Calculated properties

clean germanium (001) surface with a 2×1 reconstruction, reaction GeH3CH3(g) → GeH2CH3* + H* (dissociative adsorption) at neighbouring atoms of two dimers in one row (bare Ge and bare Ge), 2.56 nm² simulation cell by r²SCAN+rVV10 → zero-point correction to E<sub>a</sub> from the adsorbed state -0.07 eV, ZPE(TS) − ZPE(separated reactants) -0.05 eV, zero-point energy correction to the adsorption energy before reaction 0.01 eV, ZPE contribution to the overall reaction energy, from the separated reactants to the product 0.02 eV